Within r²SCAN, Ag2 Cu7 O8 (P2/m) is found to have a largest local moment of 0.51 μB, a saturation magnetization of 0.00 T and a magnitude of the spin polarisation P at the Fermi energy of 0.0 %.

Within r²SCAN, Ag1 Au1 Cl4 Tl2 (Fmmm) is found to have a cell volume per atom of 28.2 Å3/atom.

Within r²SCAN, calcium pentafluoroaluminate (CaAlF5) (P21/c) is found to have a net spin moment of 0.00 μB per atom.

LiB6C (Amm2) was studied in r²SCAN, where its net spin moment equals 0.00 μB per atom.